With HSE06+D3(BJ), we obtain for monoclinic AsOF in P2₁, No. 4 (+0.5% biaxial strain in the (010) plane) a calculated electronic band gap of 5.08 eV.
With DFT (LDA), we obtain for CdHgZn4Se6 in P3m1 a calculated electronic band gap of 0.22 eV.
Calculations on rhombohedral Y₃Co₇Au₂ in R3̄m, No. 166 with hybrid DFT (HSE06) yield a calculated electronic band gap of 0.00 eV.
Calculations on orthorhombic RbAuSe in Cmcm, No. 63 (+2% biaxial strain in the (001) plane, other dimensions held) with hybrid DFT (HSE06) yield a calculated electronic band gap of 2.67 eV.
Calculations on tetragonal TiNi₅Cu₂ in I4/mmm, No. 139 (-0.8% biaxial strain in the (001) plane) with hybrid DFT (HSE06) yield a calculated electronic band gap of 0.00 eV.
With DFT-PBEsol, we obtain for tetragonal Lu₃Ru₂Al in P4/mmm, No. 123 (-2.4% biaxial strain in the (001) plane) a calculated electronic band gap of 0.00 eV.
With hybrid DFT (HSE06), we obtain for triclinic Sr₃PbCu₂O₆ in P1, No. 1 (C2 order) a calculated electronic band gap of 0.00 eV.
With PBEsol+DMFT, we obtain for orthorhombic ordered VS₀.₅Se₁.₅ in Pmm2, No. 25 a calculated electronic band gap of 0.00 eV.